Task: estimate the PBEsol result for La2Rh2SiGeN2 (Imma).
Answer: near-Fermi-level density of states (DOS, window half-width ≈ 0.4 eV) 0.370 states/eV per atom

Q: What does r²SCAN give for Ta4IrCu3Al4 (Amm2) (pressurized to 10 GPa)?
A: The near-Fermi-level density of states (DOS, window half-width ≈ 0.4 eV) is 0.506 states/eV per atom.

Task: estimate the r²SCAN result for Rb2NiF5 (P4/mmm) (non-spin-polarized).
Answer: near-Fermi-level density of states (DOS, window half-width ≈ 0.4 eV) 0.133 states/eV per atom and total energy minus that of the run with ferromagnetic starting moments 208.2 meV per Ni atom

Task: estimate the optB88-vdW result for Ir8Ni3 (C2/m) (uniaxial [001] strain of +1.5%).
Answer: near-Fermi-level density of states (DOS, window half-width ≈ 0.4 eV) 1.221 states/eV per atom

Q: What does WC give for Ag2GeS3 (Imm2)?
A: The near-Fermi-level density of states (DOS, window half-width ≈ 0.4 eV) is 0.127 states/eV per atom.

Q: What does HSE06 give for Au3InSb2 (Cmcm) (uniaxial [100] strain of -1%)?
A: The near-Fermi-level density of states (DOS, window half-width ≈ 0.4 eV) is 0.315 states/eV per atom.

Task: estimate the r²SCAN result for FeCo3Si2 (C2/m) (C2/m atomic arrangement with 41% mixed pairs).
Answer: near-Fermi-level density of states (DOS, window half-width ≈ 0.4 eV) 0.609 states/eV per atom, spin polarization near the Fermi level -37.90 % and largest single-site spin moment (m_max) 2.011 μ_B

Q: What does HSE06 give for La2Co2PbGe3Si2 (Iba2)?
A: The near-Fermi-level density of states (DOS, window half-width ≈ 0.4 eV) is 0.276 states/eV per atom.